Calculations on the (CH3)3CN ligand dissociation Mo((CH3)3CN)2Cl2* → Mo((CH3)3CN)Cl2* + (CH3)3CN* on molybdenum(110) at an Zn precoverage of 14.3 nm⁻² (1.75 nm² of surface per periodic cell) with rev-vdW-DF2 (remark: this method missed its lab check on clean surfaces' barriers; an adsorbed state may be short-lived; the barrier may be far too high, as the top wasn't joined to the reactant; no saddle, as the path falls straight to the products) yield an energy of the proposed path's top above the adsorbed reactant of 1.16 eV.
Calculations on SiH2F2* → SiH2F* + F* on Si-terminated HfSi(210) (b < c < a) with RPBE//rev-vdW-DF2 (remark: no saddle, as the path falls straight to the products) yield an energy of the proposed path's top above the adsorbed reactant of 0.36 eV and an energy of the proposed path's top relative to the gas-phase reactant of -0.33 eV.
Calculations on the reaction SiH2I2* → SiH2I* + I* on Si-terminated C54-TiSi2(111) precovered with 4.4 CH3CH(CH3)O per nm² (1.36 nm² cell) with optB88-vdW//rev-vdW-DF2 (remark: the same calculation in rev-vdW-DF2 missed its lab check on clean surfaces' barriers; the surface itself rearranges; the layer rearranges into a lower form than its reference; an adsorbed state may be short-lived; the layer has a lower arrangement that the search missed; counts from the reactant's rearranged layer; the top may be too high, as its layer is in a higher form than the reactant's; the search may have missed a lower arrangement of the layer; getting through the layer probably has a higher barrier; no saddle, and the path may rise further) yield an energy of the proposed path's top above the adsorbed reactant of 1.18 eV.
With r2SCAN+rVV10//rev-vdW-DF2, we obtain for the reaction AlH3(N(CH3)3)* → AlH3* + N(CH3)3* on Al/Co-terminated CoAl(110) precovered with 6.6 CO per nm² (0.91 nm² of surface per periodic cell) (remark: the same calculation in rev-vdW-DF2 missed its lab check on clean surfaces' barriers; no saddle, and the path may rise further; the slab's lower magnetic state isn't used) an energy of the proposed path's top above the adsorbed reactant of 1.49 eV and an energy of the proposed path's top relative to the gas-phase reactant of -2.06 eV.
With r2SCAN+rVV10//rev-vdW-DF2, we obtain for SiI3N(CH3)2(a) → SiI2N(CH3)2(a) + I(a) on the Si-terminated (110) face of Mo5Si3 (remark: the same calculation in rev-vdW-DF2 missed its lab check; no saddle was found on the path) an energy of the proposed path's top above the adsorbed reactant of 0.09 eV and an energy of the proposed path's top relative to the gas-phase reactant of -0.95 eV.
Calculations on the reaction RuCl4* → RuCl3* + Cl* on Ru/Si-terminated CsCl-type RuSi(110) precovered with 14.4 Si per nm² (0.97 nm² of surface per periodic cell) with rev-vdW-DF2 (remark: this method missed its lab check on clean surfaces' barriers; no saddle was found on the path; further bonds break past the saddle) yield an energy of the proposed path's top above the adsorbed reactant of 3.06 eV and an energy of the proposed path's top relative to the gas-phase reactant of -1.06 eV.
With r2SCAN+rVV10//rev-vdW-DF2, we obtain for the reaction IrH(PF3)4* → IrH(PF3)3* + PF3* on Ir(111) precovered with 5.6 CO per nm² (1.61 nm² cell) (remark: the same calculation in rev-vdW-DF2 missed its lab check on clean surfaces' barriers; an adsorbed state may be short-lived; no saddle was found on the path) an energy of the proposed path's top above the adsorbed reactant of 0.40 eV.
Calculations on the reaction Cu(hfac)(cod)* → Cu(cod)* + hfac* on Al-terminated θ-CuAl2(001) precovered with 1.6 CH3CH(CH2)CH3 per nm² (1.83 nm² cell, cod: 1,5-cyclooctadiene, hfac: hexafluoroacetylacetonate) with r2SCAN+rVV10//rev-vdW-DF2 (remark: the same calculation in rev-vdW-DF2 missed its lab check on clean surfaces' barriers; the surface itself rearranges; an adsorbed state may be short-lived; it may split as it lands; the layer has a lower arrangement that the search missed; the layer rearranges into a lower form than its reference; no saddle was found on the path) yield an energy of the proposed path's top above the adsorbed reactant of 0.19 eV.